Q: What does transition-state theory on r2SCAN+rVV10 give for the reaction Se-Se + HCl → Se-Cl + H-Se of one molecule with one Se-Se bond in amorphous GeSe2 (at one 2.35 Å bond picked as typical, with the attacked Se bonded to 1 Se and 1 Ge, and the leaving Se to 1 Se and 1 Ge at an angle of 99° to the bond) (remark: not checked against measurements; a learned potential made the glass; other bonds change too; rough, as the saddle's unstable mode wasn't resolved; no tunnelling or back reaction)?
A: The log10 of the prefactor in s⁻¹ (including the zero-point term, 25 °C) is 12.6, the log10 of the rate constant in s⁻¹ (once the molecule is beside the bond, 400 °C) is -0.5, the log10 of the rate per bond in s⁻¹ (in equilibrium with the gas at 1 bar, 400 °C) is -3.9, the log10 of the prefactor in s⁻¹ (including the zero-point term, 400 °C) is 12.1, the log10 of the rate constant in s⁻¹ (once the molecule is beside the bond, 900 °C) is 4.8 and the log10 of the rate per bond in s⁻¹ (in equilibrium with the gas at 1 bar, 900 °C) is 0.1.

Task: estimate the HSE06 result for zinc-site nickel (Ni(Zn)) in zinc oxide (ZnO) (charge 0, spin 1, about Cs symmetry, nucleus: O with 4 Zn at 1.97 to 1.98 Å, 3.18 Å from the atom with the most spin) (remark: rough, as it's sensitive to the k-mesh).
Answer: isotropic ¹⁷O hyperfine coupling a -0.17 MHz and axial ¹⁷O hyperfine coupling b (A∥ = a + 2b) -0.41 MHz

Q: What does r2SCAN give for an extra K atom in amorphous Ta50C25N25 (relaxed from the largest voids, mean over sites) (remark: a learned potential made the glass)?
A: The Bader charge of K (at rest) is 0.61 e, the Bader volume of K (at rest) is 13.6 Å³, the magnetic moment of K (at rest) is 0 μB and the distance from K to its nearest atom (at rest) is 2.47 Å.

Q: What does r2SCAN on r2SCAN+rVV10 geometries give for the reaction Si-C + CH3OH → Si-OCH3 + H-C of one molecule with one Si-C bond in amorphous SiBCN (hydrogen content 8 at.%, cell composition Si28B24N54C8H10) (a single typical 1.9 Å bond between the attacked Si (bound to 3 N, 1 C) and the leaving C (bound to 2 B, 2 Si, angles to the bond 99°, 107°, 119°)) (remark: the same calculation in r2SCAN+rVV10 missed its lab check on reaction energies; the glass is a bond-switching model; this glass's gap and easiest reactions may be those of defects)?
A: The reaction energy (from the free gas and the empty glass, negative if favourable) is 4.57 eV.

Q: What does RPBE on r2SCAN geometries give for an Y atom inserted into amorphous NbN (starting positions at the largest voids, after relaxation, mean over sites) (remark: the same calculation in r2SCAN missed its lab check; a learned potential made the glass; the glass settled further at some sites; other atoms move most in some hops; single hops understate the barrier to diffusion)?
A: The barrier of the easiest single hop is 2.63 eV and the solution energy at the easiest hop's saddle (against bulk Y) is 1.75 eV.

Q: What does HSE06 on r2SCAN geometries give for an O atom (of a hydroxyl; neighbours In at 2.11 Å (which has 5 O), Ga at 2.15 Å (5 O), In at 2.33 Å (6 O); H at 0.982 Å; 0.98 Å from the defect) at interstitial H (charge -1; as a hydroxyl; nearest metals Ga at 2.4 Å, Ga at 2.5 Å, In at 2.6 Å, In at 2.9 Å and Ga at 3.3 Å) in amorphous InGaZnO_x (In/Ga/Zn molar ratio 3/2/1) (remark: such values missed their lab check; a learned potential made the glass; metals trap two of the electrons, and in HSE06 such forms are almost never as stable as charge +1)?
A: The quadrupole coupling C_Q of ¹⁷O is -5.73 MHz and the field-gradient asymmetry η is 0.64.

Q: What does ωB97M-V//r2SCAN+rVV10 give for the reaction O-La(iPrCp)2* + H2O → O-La(iPrCp)(OH)* + iPrCpH (co-reactant's ligand exchange; following O-H* + La(iPrCp)3 → O-La(iPrCp)2* + iPrCpH; the grafted La is bonded to one O and two OH of the surface) on hydroxylated hexagonal La2O3(0001) at a coverage of 10.0 OH per nm² (in-plane supercell area 1.20 nm²) (remark: not checked against measurements)?
A: The adsorption energy before reaction (negative if bound) is -0.74 eV, the reaction energy (from the separated reactants to the separated products) is 1.01 eV, the reaction energy (from the separated reactants to the separated products, at the best site found) is 0.34 eV, the reaction energy (from the separated reactants to the adsorbed products, before desorption) is -0.12 eV and the desorption energy of the gaseous product is 1.12 eV.

Task: estimate the harmonic transition-state theory on r2SCAN+rVV10//rev-vdW-DF2 result for the reaction Ir(MeCp)(chd)* + O* → Ir(cyclo[CH2CHCHCHCHCH])(MeCp)* + OH* on Ir(100) (chd: 1,3-cyclohexadiene) (remark: the same calculation in rev-vdW-DF2 missed its lab check on barriers; an adsorbate's ring lies on the surface, and has nearly left its metal; DFT didn't follow the whole path).
Answer: log10 of the forward rate constant in s⁻¹ (200 °C, per site at unit coverages) 8.2, log10 of the forward rate constant in s⁻¹ (300 °C, per site at unit coverages) 8.9 and log10 of the forward rate constant in s⁻¹ (400 °C, per site at unit coverages) 9.4